| compound | system | functional | remark | result |
|---|---|---|---|---|
| α-cristobalite SiO₂(101) surface with 4.9 single silanol groups per nm² | surface O atom (bonded to Si, and to Sn of the adsorbate; 0.4 Å below the adsorbate-free surface's top heavy atom) beside the adsorbed product of the step O-Sn(NMe2)3* + H → O-Sn(NMe2)2* + HNMe2 (earlier: Sn(NMe2)4 binds at O-H and loses NMe2 as HNMe2), coverage 0.61 per nm² | r2SCAN on r2SCAN+rVV10 geometries | the product may have lower forms | ground-state q_Bader(O) -1.49 e; final-state partial charge on O from Bader analysis, including the charge of the core hole -0.86 e |
| the aqueous oxidation of the Ge-Ge bond of GeH2(GeH3)-GeH3 (a cluster model of germanium) by HOCl | 3 further explicit waters, etchant at 1 mol/L, one-step oxidation | LC-ωPBE-D3(BJ)/SMD//B3LYP-D4 | this method missed its lab check; the change with temperature is unreliable; B3LYP-D4 and ωB97M-V disagree, so the saddle may be misplaced; ωB97M-V's barriers for Ge and SiGe are far above those from measured etch rates | log10 of the Eyring rate constant per bond (s⁻¹) at 80 °C and 1 M etchant -14.2 |